DFT results

ordered CuAl0.5Ga0.5Br4 (C2, monoclinic) was studied in DFT-LDA, where its energy relative to the composition-weighted average of CuGaBr4 and CuAlBr4 in their I-4 forms equals 0.006 meV per atom.